Computed values

Q: What does DFT (r2SCAN) give for Ca2Co(CN)2 (space group Ibam)?
A: The mean local plus induced spin moment per Co atom is 0.60 μB.

Task: estimate the DFT (r2SCAN) result for AgAuCd2 (space group Fm-3m).
Answer: stiffness matrix element C11 102 GPa, stiffness matrix element C12 97.5 GPa and stiffness matrix element C44 49.8 GPa

Task: estimate the DFT (r2SCAN) result for TlCrRuO6 (space group P312).
Answer: electron effective mass 2.80 m₀

Task: estimate the DFT (r2SCAN) result for Sr2ClF3 (space group P-3m1).
Answer: splitting of the top two valence bands 0.00 eV

Q: What does DFT (r2SCAN) give for Cu2TiGa (space group F-43m)?
A: The E_f is -0.20 eV per atom.

Task: estimate the r2SCAN+rVV10 result for ZnMnGa4Se8 (space group P-4).
Answer: number of electrons in occupied 3d states per Zn atom 10, mean energy of the filled zinc 3d states measured from the valence band edge -6.44 eV, number of electrons in occupied 3d states per Mn atom 5.3, mean energy of the filled manganese 3d states measured from the valence band edge -2.51 eV, number of electrons in occupied 4s states per Ga atom 1.0 and mean energy of the filled gallium 4s states measured from the valence band edge -7.14 eV

Q: What does r2SCAN+rVV10 give for C13H13N3OS (space group P21)?
A: The mh* along b is 15 m₀ and the hole effective mass along a* is 28 m₀.

Q: What does r2SCAN+rVV10 give for CrNbTe4 (space group P2/m)?
A: The electronic density of states at the Fermi level N(EF) is 0.23 per eV per atom.

Task: estimate the r2SCAN+rVV10 result for Rb2ScPuTe4 (space group P2/m).
Answer: E_f -1.45 eV per atom

Q: What does r2SCAN+rVV10 give for Tl3USe4 (space group P2/c)?
A: The abs(m_spin) on U (SOC) is 1.26 μB.

Task: estimate the r2SCAN+U result for CaMnAs2O7 (space group P21/c).
Answer: bulk modulus B0 70 GPa

Q: What does DFT (r2SCAN) give for LaMg2PtSi (space group I4mm)?
A: The worst-axis ρ0λ is 17.8 ×10⁻¹⁶ Ω m².

Q: What does DFT (r2SCAN) give for NaAg2RhF6 (space group R-3)?
A: The distance to the convex hull is 0.0 meV per atom, the cohesive energy is 3.59 eV per atom and the theoretical density is 5.64 g/cc.

Task: estimate the r2SCAN+U shifted to the HSE06 gap result for YW2MoO8 (space group P2/c).
Answer: refractive index at 589 nm in a direction 49° from the a axis 2.35, refractive index nb at 589 nm 2.41 and refractive index n for 589 nm light polarised at 23° to the c axis 2.64

Q: What does r2SCAN with spin–orbit coupling give for YSF (space group R-3m)?
A: The magnitude of the valence-band spin splitting is 0.00 meV, the spin-splitting parameter α of the valence band is 0.00 eV Å, the conduction-band spin splitting is 0.00 meV and the linear spin-splitting coefficient of the conduction band is 0.00 eV Å.

Task: estimate the DFT (r2SCAN) result for ScZnSn (space group P63/mmc).
Answer: Sc-3d N(EF) per eV per Sc atom 0.38, Zn-3d N(EF) per eV per Zn atom 0.005, Sn-5s N(EF) per eV per Sn atom 0.006 and Sn-5p N(EF) per eV per Sn atom 0.067

Task: estimate the DFT (r2SCAN) result for Mg2In (space group Pnma).
Answer: abs. cross section per particle volume (small sphere in water, 400–700 nm) 6.0 μm²/μm³ and abs. cross section per particle volume (small sphere in water, 700–1350 nm) 1.6 μm²/μm³

Q: What does DFT (r2SCAN) give for Cu5Au6In (space group P2/m)?
A: The mean imaginary dielectric constant ε₂ due to interband transitions at wavelengths of 800 to 2500 nm is 20.

Task: estimate the DFT (r2SCAN) result for LaNiGa (space group P21/c).
Answer: E_f -0.61 eV per atom

Task: estimate the DFT (r2SCAN) result for SrPtGeO6 (space group P-31c).
Answer: average Sr Bader charge 1.71 e, average Pt Bader charge 1.95 e, average Ge Bader charge 2.51 e and average O Bader charge -1.03 e

Task: estimate the r2SCAN shifted to the HSE06 gap result for Ce2AsON (space group P3m1).
Answer: n(E ⊥ c) at 589 nm 3.68 and refractive index n in the crystallographic c direction at λ = 589 nm 3.82

Q: What does DFT (r2SCAN) give for Ti4CrCo3 (space group P4/mmm)?
A: The CIE L* is 77, the colour parameter a* is 0.00, the colour coordinate b* is -4 and the chroma in the CIE L*a*b* colour space is 4.

Task: estimate the DFT (r2SCAN) result for Y2V2Co15 (space group R-3m).
Answer: bulk modulus B0 164 GPa

Q: What does DFT (r2SCAN) give for Mg8Rh4B (space group Fd-3m)?
A: The bulk modulus B0 is 83 GPa.

Task: estimate the DFT (r2SCAN) result for SrAgInSn2 (space group I-4m2).
Answer: imaginary part of the interband dielectric function at 0.5 eV 56, imaginary part of the interband dielectric function at 0.75 eV 30, imaginary part of the interband dielectric function at 1 eV 22, imaginary part of the interband dielectric function at 1.25 eV 22, imaginary part of the interband dielectric function at 1.5 eV 23 and imaginary part of the interband dielectric function at 2 eV 31

Q: What does r2SCAN+rVV10 give for Sr3La3ScTe8 (space group R-3m)?
A: The Re εr at 633 nm wavelength is 5.6 and the imaginary part of the relative permittivity at 633 nm is 0.68.

Q: What does DFT (r2SCAN) give for Hf3Zr2Co2 (space group C2/m)?
A: The normalized volume derivative of the magnetic moment, (V/M)(dM/dV) is 4.49 and the bulk modulus under hydrostatic loading is 116 GPa.

Q: What does DFT (r2SCAN) give for Rb2Rh2US6 (space group C2/m)?
A: The mh* along b is 11 m₀ and the effective mass of holes in the a direction is 27 m₀.

Q: What does DFT (r2SCAN) give for Zr6ZnGa5 (space group Immm)?
A: The Zr-4d N(EF) per eV per Zr atom is 0.99, the Zn-3d N(EF) per eV per Zn atom is 0.016, the Ga-4s N(EF) per eV per Ga atom is 0.032 and the Ga-4p N(EF) per eV per Ga atom is 0.23.

Task: estimate the DFT (r2SCAN) result for Pd6PtAl (space group P4/mmm).
Answer: mean Bader atomic volume of palladium 15.7 Å3, mean Bader atomic volume of platinum 16.9 Å3 and mean Bader atomic volume of aluminum 7.1 Å3

Task: estimate the DFT (r2SCAN) result for Na4NpO5 (space group I4/m).
Answer: electron effective mass along c 2.4 m₀

Task: estimate the r2SCAN+rVV10 result for NiV2Se6 (space group C2/m).
Answer: E_f -0.61 eV per atom